Simulation summary

compound & symmetry & case & functional & remark & substitution energy [eV] \\
\hline
Ga2Al5P4As3 & R3m & Si substituting for P (site 3 of 4), 1 in 16 & PBEsol & - & 2.36 \\
chalcopyrite cadmium tin diarsenide & - & Sb replacing Sn, substituted fraction x = 1/8 & LDA & doubtful & 0.91 \\
AuInSn & F-43m & Ga replacing In, substituted fraction x = 1/8 & r2SCAN+D3(BJ) & - & 0.24 \\
V2CS2 & R-3m & Se replacing S, substituted fraction x = 1/14 & HSE06+D3(BJ) & doubtful: it includes the strain energy of another functional's geometry & 0.39 \\
In6AlSb7 & I-4m2 & Ge replacing In (site 1 of 3), substituted fraction x = 1/12 & optPBE-vdW & doubtful: it includes the strain energy of another functional's geometry & 0.81 \\
SnTe2 & Pa-3 & Sb substituting for Te, 1 in 16 & optPBE-vdW & doubtful: it includes the strain energy of another functional's geometry & 0.23 \\
In5AlAs3Sb3 & Pm & Pb replacing In (site 4 of 5), substituted fraction x = 1/10 & r2SCAN+rVV10 & doubtful & 1.15 \\
chalcopyrite silver thioaluminate & - & Er replacing Ag, substituted fraction x = 1/8 & PBEsol & - & -0.98 \\
In3Ga4P6As & Imm2 & Se replacing P (site 3 of 6), substituted fraction x = 1/12 & r2SCAN+rVV10 & - & 0.71 \\
Chevrel-phase LaMo6Se8 & - & Br replacing Se (4-fold site), substituted fraction x = 1/16 & r2SCAN & - & 0.12 \\
TiWMn4 & F-43m & Mg replacing Ti, substituted fraction x = 1/4 & PBEsol & - & 1.48 \\
L12 titanium trialuminide & Pm-3m & Au replacing Al, substituted fraction x = 1/24 & optB88-vdW & doubtful: it includes the strain energy of another functional's geometry & -1.01 \\
V3Mo5N8 & P-3m1 & B replacing N (next to 3 Mo and 3 V), substituted fraction x = 1/16 & r2SCAN & - & 1.58 \\
Heusler TaCo2Al & - & Pb replacing Al, substituted fraction x = 1/8 & AM05 & doubtful: it includes the strain energy of another functional's geometry & 2.80 \\
In3Ga2Al3As8 & Cm & Sn replacing Al (site 1 of 3), substituted fraction x = 1/9 & PBEsol & doubtful & 1.25 \\
Ta2MoPd & P4/mmm & vanadium replacing Mo, substituted fraction x = 1/8 & r2SCAN+rVV10 & doubtful: it includes the strain energy of another functional's geometry & 0.28 \\